First-principles data

Crystal & Symmetry & System & Functional & Remark & Result \\
\hline
Si(111), with one H on each top Si atom & - & etch step (*Si)SiF3 + F(g) → *Si• + SiF4(g) (F• breaking the last Si-Si back bond), 1.15 nm² cell & HSE06-D3(BJ)//r2SCAN+rVV10 with a CCSD(T) cluster correction & this method missed its lab check on barriers; its electronic state is in doubt; no saddle was found; semilocal DFT tends to lower or remove radicals' barriers & max_(i<j) (E_j − E_i) along the reaction path, including desorption 0.20 eV \\
gas-phase dissociative electron attachment e⁻ + V(NtBu)I3 → V(NtBu)I2 + I⁻ & - & - & r2SCAN-D4//ωB97X-D3(BJ) & not checked against measurements; the double hybrid and the other functionals disagree & thermodynamic threshold (T = 0 K) -0.53 eV \\
WO3 in the amorphous state & - & reaction W-O + HF → W-F + H-O of one molecule with one W-O bond, at one 1.94 Å bond picked as typical, with the attacked W bonded to 6 O, and the leaving O to 2 W at an angle of 121° to the bond, in the product & r2SCAN+rVV10 & a learned potential made the glass; its cells are open ones, with large voids; the attacked bond doesn't fully break & W–O distance (attacked atom to leaving atom) 2.18 angstrom; distance from the molecule-derived F to the attacked W site 1.90 angstrom; distance between the F of the molecule and the transferred H 2.13 angstrom; d(O_leaving–H_transferred) 0.98 angstrom \\
clean C54 TiSi2(001) surface & - & surface Ti atom (bonded to 7 Si, and to O and C of the adsorbate; level with the adsorbate-free surface's top heavy atom) beside intact adsorbed COS, coverage 0.64 per nm² & PBEsol ΔSCF on r2SCAN+rVV10 geometries & its lab check passed, but had no case like this; the thin slab distorts; the surface is metastable, as it has a lower form; partly dissociated, with a bond stretched by over 18%; its calibration, in a metal, may not carry over & Ti 2p3/2 binding energy (referenced to the Fermi level, calibrated to one measured line) 453.98 eV \\
the gas-phase protolysis Pt(CH3)2CpI + HI → Pt(CH3)CpI2 + CH4 & - & - & transition-state theory with Eckart tunneling on ωB97M-V//ωB97X-D3(BJ) & this method missed its lab check on rates & log10(k_∞/k_coll) at 100 °C -20.0; log10(k_∞/k_coll) at 200 °C -16.8; log10(k_∞/k_coll) at 300 °C -14.6; log10(k_∞/k_coll) at 400 °C -13.0 \\
a Ge vacancy near the interface of SiO2 on relaxed Si0.25Ge0.75(001) & - & 4.7 Å into the Si0.25Ge0.75 from interface 2, at a site bonded to 3 Ge + 1 Si & HISS & one site in one model; one charge is only metastable; includes a wider rearrangement of the stack; not converged with the cell's size; the same calculation in HSE06 missed its lab check & ε(-3/-4) − E_VBM, Si0.25Ge0.75 1.53 eV \\
(2×1)-reconstructed Si0.5Ge0.5(100) surface with each dimer atom terminated by one hydrogen atom & - & etch step (*Si)Ge(OH)3 + H2O(g) → *SiH + Ge(OH)4(g) (H2O breaking the last Ge-Si back bond; once the site has reacted with 2 H2O), at the Ge that starts bonded to O at 1.78, O at 1.79, O at 1.80 and Si at 2.39 Å, whose 2.39 Å bond breaks, 1.22 nm² cell & HSE06-D3(BJ)//r2SCAN+rVV10 with a ωB97M-V cluster correction & not checked against measurements; may include the relief of strain in an etched pit; one random arrangement of the alloy & reaction energy ΔE_r (free reactants → free products) 0.04 eV; energy of the adsorbed products relative to the separated reactants -0.48 eV; desorption energy of the gas-phase product 0.51 eV \\
monoclinic hafnia & No. 14 & Si replacing Hf adjacent to the H interstitial (Si_Hf–H_i), net spin 1 μB at charge 0 and 0 μB at charge -1 & HSE & one charge is never the lowest (negative U) & offset ΔQ of the potential energy curve minima for charge states 0 and -1 2.81 amu^½ Å; largest single-atom relaxation between charge states 0 and -1 1.02 angstrom \\